Calculated properties

Crystal	Case	Theory	Remark	Result
HBr-covered 4H-SiC(11-20) (7.5 HBr per nm², starting from the bare surface)	reaction HBr(g) → HBr(surface, split or whole), lateral cell area of 1.07 nm²	RPBE//r²SCAN+rVV10	r2SCAN+rVV10 missed its lab check on metals	integral reaction energy at this coverage, averaged from zero coverage -2.47 eV; mean reaction energy between 3.7 nm⁻² and this coverage -2.13 eV
N-covered Nb(110) at a coverage of 1.1 N atoms/nm², starting from the clean surface	reaction NH3(g) → N(surface) + 3/2 H2(g), lateral cell area of 0.92 nm²	rev-vdW-DF2//r²SCAN+rVV10	r2SCAN+rVV10 missed its lab check	integral reaction energy at this coverage, averaged from zero coverage -2.03 eV
dimerized Ge(100)-(2×1) surface with one Cl per dimer atom, after 1.6 O/nm² are adsorbed	reaction O(g) → O(surface), lateral cell area of 1.28 nm²	r²SCAN+rVV10	this method missed its lab check on metals; a rebuilt layer, which a real surface needn't reach	integral reaction energy at this coverage, averaged from zero coverage -5.45 eV
initially bare Ir(100), after adsorbing 6.8 S per nm²	reaction S(g) → S(surface), 1.18 nm² cell	RPBE//r²SCAN+rVV10	r2SCAN+rVV10 missed its lab check	integral reaction energy at this coverage, averaged from zero coverage -5.12 eV
H-adsorbed wurtzite ZnO(10-10) (6.0 atoms/nm², initially bare)	reaction 1/2 H2(g) → H(surface), lateral cell area of 1.34 nm²	RPBE//r²SCAN+rVV10	not checked against measurements	integral reaction energy at this coverage, averaged from zero coverage -0.24 eV
diamond(100)-(2×1), with one H on each dimer atom, after adsorbing 1.0 HCl per nm²	reaction HCl(g) → HCl(surface, split or whole), 1.01 nm² cell	HSE06//r²SCAN+rVV10	r2SCAN+rVV10 missed its lab check on metals; a rebuilt layer, which a real surface needn't reach	integral reaction energy at this coverage, averaged from zero coverage 1.31 eV
ZrN(100) + 1.2 H/nm² (adsorbed on the bare surface)	reaction H(g) → H(surface), lateral cell area of 0.84 nm²	rev-vdW-DF2//r²SCAN+rVV10	not checked against measurements	integral reaction energy at this coverage, averaged from zero coverage -2.52 eV
initially unmodified, bare monoclinic WO3(001) in which 1.8 O per square nanometre have each given way to 2 F	reaction O(surface) + F2(g) → 2 F(surface) + 1/2 O2(g), lateral cell area of 1.08 nm²	r²SCAN+rVV10	not checked against measurements	integral reaction energy at this coverage, averaged from zero coverage -4.09 eV
initially bare α-Al2O3(0001), after replacing 2.9 O per nm² by S	reaction O(surface) + H2S(g) → S(surface) + H2O(g), lateral cell area of 1.37 nm²	HSE06//r²SCAN+rVV10	not checked against measurements; a rebuilt layer, which a real surface needn't reach	integral reaction energy at this coverage, averaged from zero coverage 0.52 eV; mean reaction energy between 0.7 nm⁻² and this coverage 0.12 eV
initially clean rutile GeO2(110) with 3.7 adsorbed HF molecules per nm²	reaction HF(g) → HF(surface, split or whole), lateral cell area of 1.07 nm²	(RPA+rSE)@PBEsol//r²SCAN+rVV10	not checked against measurements; sensitive to the slab's thickness	integral reaction energy at this coverage, averaged from zero coverage -1.62 eV
Cl-covered Au(111) at a coverage of 6.9 Cl atoms/nm², starting from the clean surface	reaction Cl(g) → Cl(surface), lateral cell area of 0.87 nm²	rev-vdW-DF2//r²SCAN+rVV10	r2SCAN+rVV10 missed its lab check; a rebuilt layer, which a real surface needn't reach	integral reaction energy at this coverage, averaged from zero coverage -2.40 eV
F-covered Pd(111) at a coverage of 1.3 F atoms/nm², starting from the clean surface	reaction F(g) → F(surface), lateral cell area of 0.79 nm²	r²SCAN+rVV10	this method missed its lab check; its electronic state is in doubt; r2SCAN+rVV10's magnetism here may be an artefact	integral reaction energy at this coverage, averaged from zero coverage -3.37 eV